First-principles data

Task: estimate the LAK ΔSCF on r2SCAN geometries result for a Ta atom (bonded to 5 O at 1.94 to 2.23 Å and 1 N at 2.01 Å; 2.1 Å into the amorphous Ta2O5 from the electrode's outer plane) in a stack of TiN(001)–amorphous Ta<sub>2</sub>O<sub>5</sub>–TiN(001) junction (remark: atoms' shifts narrowly missed their lab check; one small model of the interface; a final state screened by an electron from the metal, up to 1 eV under the poorly screened one; the oxide's binding energies are probably too high).
Answer: Ta 4f binding-energy shift from gaseous TaF<sub>5</sub> (Fermi-level reference for the solid, vacuum-level reference for the gas) -10.62 eV